Calculated properties

amorphous indium zinc oxide with an atomic In:Zn ratio of 1:3, Zn atom (bonded to 5 O; 3.37 Å from the defect) at an O vacancy holding one H (charge -1; as H on metal; the missing O was bonded to 3 In and 1 Zn; nearest metals In at 1.6 Å, In at 2.0 Å, Zn at 2.3 Å, In at 2.7 Å and In at 3.6 Å)
functional: r2SCAN
remark: not checked against measurements; a learned potential made the glass; it may ionize in a larger cell; metals trap two of the electrons, and in HSE06 such forms are almost never as stable as charge +1; without the cell's charged background, about 0.2 eV higher per unit of positive charge; with the core hole its sign may differ
ΔE_B(Zn 1s, initial state) with respect to the pristine-film Zn average: -0.14 eV
initial-state Zn 1s core-level binding energy shift relative to the same atom in the defect-free structure: 0.05 eV

O interstitial near the amorphous Al2O3/bixbyite In2O3(001) interface, 2.7 Å into the amorphous Al2O3 from interface 2, bonded to 1 Al + 1 In + 1 O at charge +2, bonded to 3 Al at charge -2
functional: HSE06
remark: one site in one model; not converged with the cell's size; its depth differs with its charge; this method missed its lab check; includes rebonding
mass-weighted structural difference between the equilibrium geometries in charge states +2 and 0: 16.7 amu^½ Å

uncovered (110) face of molybdenum, band of the symmetric Mo-N stretch of N bonded to C and three Mo (mixed with the motion of the slab's own bonds; one mode per cell) at the reacting site after the step NMe2* → NMe* + CH3* (earlier: NMe2 is adsorbed alone), cell area 1.1 nm²
functional: r²SCAN+rVV10
remark: such values missed their lab check in r2SCAN+rVV10; the product may have lower forms
ν̃_harm: 402 cm-1
harmonic band position after H → D exchange: 382 cm-1

monoclinic ZrO2 (No. 14), Sb_i migration, path: the lowest for long-range travel within one plane, charge -1
functional: r2SCAN
remark: a rival form or path lies close; not checked against measurements
lowest principal value of the elastic dipole difference, saddle point minus orientation-averaged ground state (positive = expansive): -4.1 eV
middle principal value of the elastic dipole difference between the transition state and the orientational average of the ground state, positive for expansion: 12.2 eV
max. principal value of the migration dipole tensor, transition state minus orientational average of the ground state (> 0 for expansion): 18.0 eV

TiN(001)/a-HfO2/TiN(001) MIM structure, Hf atom (bonded to 5 O at 2.02 to 2.19 Å, 1 F at 2.24 Å and 1 N at 2.70 Å; bonded to the added F; 2.7 Å into the amorphous HfO2 from the electrode's outer plane) at interstitial F (1.7 Å into the amorphous HfO2 from the electrode's outer plane) in a stack
functional: r²SCAN ΔSCF
remark: atoms' shifts narrowly missed their lab check; one small model of the interface; the stack has a lower, rebuilt form; includes a wider rearrangement of the stack; atoms move off their sites; a final state screened by an electron from the metal, up to 1 eV under the poorly screened one; the oxide's binding energies are probably too high
shift in Hf 4f core-electron binding energy (CEBE) on going from HfF4 gas (vacuum-level zero) to the solid (Fermi-level zero): -7.78 eV

ordered Ga0.875Al0.125As (No. 216), ruthenium substituting for gallium, alloy with ordered site occupancy, 4a crystallographic site with 4 adjacent arsenic atoms, 2.46 Å away on average
functional: r2SCAN
remark: the spin is unsure
unpaired electron number in the q = +1 state: 0.0
unpaired electron number in the q = 0 state: 1
unpaired electron number in the q = -1 state: 0.0
m_loc(Ru), q = 0, PAW-sphere projection: 0.55 μ_B

C (Fd-3m), Be on C's site next to a vacancy of C, charge -2, spin 1, about C3v symmetry, nucleus: C with 3 C at 1.51 to 1.53 Å and 1 Be at 1.73 Å, 2.96 Å from the atom with the most spin, mean of 3 alike
functional: r²SCAN on HSE06 geometries
remark: in a test radical the isotropic part was over 25% off the all-electron value
¹³C Fermi contact term a: 17.5 MHz
b(¹³C) (where A∥ = a + 2b): 3.51 MHz

monoclinic HfO2(-111) hydroxylated to 2.3 bridged and 2.3 terminal OH groups/nm², Hf atom (in C8H19HfO3; bonded to 3 O, and to 2 O of the surface) of the adsorbed product of the step O-Hf(OtBu)3* + H2O → O-Hf(OH)(OtBu)2* + tBuOH (earlier: Hf(OtBu)4 binds at O-H and loses OtBu as tBuOH), adsorption density 0.76 nm⁻²
functional: r²SCAN+rVV10
remark: the product may have lower forms
length of the shortest hafnium–oxygen bond: 1.94 angstrom
maximum Hf–O bond length: 2.07 angstrom
closest Hf–O contact distance to the surface: 1.91 angstrom
Hf-O bond length to surface (max): 2.14 angstrom
height above the topmost non-hydrogen atom of the adsorbate-free surface: 0.8 angstrom

perovskite BaTiO3 with 1 Zn for Ti and 2 La for Ba in 8 formula units, lowest arrangement found, stress-free, space group Cm, pseudocubic axes a ≤ b ≤ c
functional: r²SCAN+rVV10
remark: this method missed its lab check; the cell is polar, so this may be a frozen ferroelectric's response
polar soft-mode frequency ω_SM along a: 69 cm-1
frequency of the soft mode polarized along b: 153 cm-1
polar soft-mode frequency ω_SM along c: 153 cm-1
soft-mode fraction of the ionic dielectric constant along a: 0.57
relative weight of the soft mode in the phonon part of the permittivity (E ∥ b): 0.13
ratio of the soft-mode dielectric strength to the ionic permittivity along c: 0.13

hydroxylated wurtzite ZnO(0001) (5.6 bridging OH nm⁻²), reaction O-ZnEt* + H2O2 → O-Zn(OEt)* + H2O (oxidant's insertion; following O-H* + ZnEt2 → O-ZnEt* + C2H6; the grafted Zn is bonded to one O and one OH of the surface), 1.08 nm² surface cell
functional: RPBE//r²SCAN+rVV10
remark: not checked against measurements; a higher saddle may lie on the way; other bonds change too; the polar slab has an unscreened field; the saddle covers only a later part of the step; the saddle covers only part of the step
activation energy of the reverse reaction starting from the adsorbed products: 2.97 eV

4H-SiC (P63mc), Mg on Si's site next to Ti on Si's site, on the quasi-cubic site of Si and the quasi-cubic site of Si, net spin 2 μB at charge 0 and 1 μB at charge -1
functional: r²SCAN + one-dimensional multiphonon theory with HSE06 coupling
remark: the spin is unsure; from an extrapolated curve; near or past the s-wave limit, so it only shows fast capture; depends on where the coupling is taken; such values missed their lab check badly, and real capture can be far faster
direct MPE hole capture cross section at 300 K (initial charge -1): 7.7e-14 cm²

reaction Ru(cymene)(tmm)* → Ru(cyclo[C(CH(CH3)2)CHCHC(CH2)CHCH])(tmm)* + H* on Ru(0001) precovered with 7.5 NH per nm², 1.59 nm² cell, cymene: p-cymene, tmm: trimethylenemethane
functional: harmonic transition-state theory on rev-vdW-DF2
remark: this method missed its lab check on clean surfaces' barriers; the layer has a lower arrangement that the search missed; any barrier to entering the layer is left out; may be too fast, as any rise to the separated fragments isn't counted
log10 of the reactive sticking coefficient at 300 °C, neglecting site blocking by the layer: -3.1

product-side complex in the gas-phase protolytic ligand exchange Ir(CH3O)F5 + CH3OH → Ir(CH3O)2F4 + HF, spin quartet
functional: ωB97M-V//ωB97X-D3(BJ)
remark: not checked against measurements; strong spin-orbit coupling is left out
enthalpy at 298 K with respect to the infinitely separated reactants: -80.3 kJ mol⁻¹

4H-SiC (P63mc) with a substitutional Zn concentration of 1.3×10²¹/cm³ (2.78% of Si lattice sites), r2SCAN cell dimensions of the dopant-free crystal, periodic neutral dopants, h site 4-fold coordinated by C, local point group 3m, spin-orbit effects excluded
functional: HSE06 on r²SCAN geometries
remark: not checked against measurements
calculated band gap E_g of the undoped host: 3.137 eV

polar orthorhombic Hf0.5Zr0.5O2 (space group Pca2_1) with 6.25% of the cations replaced by Sr and 6.25% by W, zero external stress, single Hf14Zr14Sr2W2O64 SQS cell, concerted ferroelectric switching via tetragonal geometry
functional: r²SCAN+rVV10
remark: not checked against measurements
energy barrier for polarization reversal: 23.7 meV per formula unit
ΔE between final and initial polarization states, E_final − E_initial, with dopants kept on their original sites: -12.7 meV per formula unit
spontaneous polarisation along c, taken as half the switched charge: 51.0 μC/cm2

a-LaAlO3, reaction Al-O + CH3OH → Al-OCH3 + H-O of one molecule with one Al-O bond, at one 1.78 Å bond picked for a low transition state and for a low product, with the attacked Al bonded to 4 O, and the leaving O to 3 Al and 1 La at angles of 91°, 92° and 175° to the bond
functional: rev-vdW-DF2 on r²SCAN+rVV10 geometries
remark: barely checked against measurements; a learned potential made the glass; other bonds change too; probably about 0.2 eV too low, to judge by coupled cluster on molecules; the search is unsure in glasses with a metal; the attacked bond doesn't fully break
E(TS) − E(free molecule) − E(empty glass): 0.71 eV
energy barrier relative to the most stable pre-reaction complex at the bond: 0.42 eV